Calculated properties

Compound, Symmetry, Method, Result
Al1 Ca1 Li1 Si2, I-4m2, r²SCAN, average Li Bader charge 0.84 e; average Ca Bader charge 1.39 e; average Al Bader charge 1.56 e; average Si Bader charge -1.90 e
C8H4MnO4, P2/c, r2SCAN+rVV10, average Mn Bader charge 1.63 e; average H Bader charge 0.06 e; average C Bader charge 0.41 e; average O Bader charge -1.30 e
Sc3CO2, Immm, r²SCAN, average Sc Bader charge 1.76 e; average C Bader charge -2.23 e; average O Bader charge -1.52 e
Au1 Sc1 Sr1, P4/nmm, r²SCAN, average Sr Bader charge 1.27 e; average Sc Bader charge 1.43 e; average Au Bader charge -2.71 e